Simulation summary

When V_O-V_O in hexagonal lanthanum oxide [P3̄m1] (-3 charge state, total spin 3/2, 4-fold coordinated O site (mean O–La distance 2.39 Å) and 4-fold coordinated O site (mean O–La distance 2.39 Å), approximate point group C_2h) is calculated with PBEsol on HSE06 geometries (remark: the ground state is unsure), the total lanthanum spin population is 2.05 electrons and the total oxygen spin population is 0.95 electrons.